Simulation summary

compound, case, functional, remark, IR intensity per cell with the field normal to the surface [km/mol]
alpha-cristobalite SiO2 (101) surface carrying 4.9 × 10¹⁴ single silanols/cm², "band of the O-H stretch of weakly hydrogen-bonded OH bonded to Si (the higher in wavenumber of 2 such; 2 modes per cell) at the reacting site before the step O-H* + SiMe3(OMe) → O-SiMe2(OMe)* + CH4, 1.6 nm² supercell", GGA-PBEsol, not checked against measurements, 2.6